Calculated properties

crystal	symmetry	system	experiment	theory	calculated bandgap energy [eV]
TaNb3V2N6	P3m1	-	-	SCAN	0.00
MoS2	-	sheet, on the lattice of MoSe2	-	DFT (PBEsol)	0.96
AlBN₂	P3̄m1	under 1.5 GPa	-	PBEsol+D3	1.84
cubic RbCdF₃	-	under +2.25% shear between [001] and [110]	-	PBE+SOC	3.20
NbWSe₄	-	two-dimensional structure	-	DFT (PBE)	0.00
Hg2WO4	-	sheet	-	HSE06@PBE	4.01
GaB₃N₂As₂	Pmm2	under 2 GPa	-	DFT-LDA	0.29
MoAsI	Pnma	+0.5% biaxial strain in the (001) plane	-	optB88-vdW	0.00
PbSnAsBi	R3m	-	-	DFT (PBE)	0.00
Mg₄ZrSnO₈	F4̄3m	-	-	HSEsol	4.22
Ca₂GaSn	Amm2	-	-	r2SCAN meta-GGA	0.00
LiAsZr₂O₆	P4/mmm	cell parameters taken from LiSbZr₂O₆	-	AM05	0.48
orthorhombic tridymite (SiO2)	C2221	-	SiO2 (phase not stated): band gap 9.0 eV (300 K)	DFT-LDA	6.09
AlSb	F4̄3m	-	band gap 1.63 eV (300 K, bulk)	r2SCAN meta-GGA	1.50
YAlO₃	Imma	-	-	HSE06@PBE	6.30
Co₃Pd	R3̄m	-	-	DFT (PBEsol)	0.00